When thermal atomic layer deposition of Rh on the (100) face of rhodium from (η5-cyclopentadienyl)bis(η2-ethene)rhodium and then N₂H₄ (doses: 10 Pa for 2 s then 100 Pa for 10 s, with 5 s purges) is calculated with a mean-field microkinetic model on r2SCAN+rVV10//rev-vdW-DF2 (worse than guessing on published processes) (remark: this model missed its lab check; the precursor already loosens a ligand as it lands; the model has no sink for the precursor's carbon, so any that stays limits growth; no growth of Rh, with solid C favoured; that may be false, as this functional puts deposition too far uphill), the net Rh GPC at 100 °C is 0.00 atoms/nm², the net Rh GPC at 200 °C is 0.00 atoms/nm² and the net Rh GPC at 300 °C is 0.00 atoms/nm².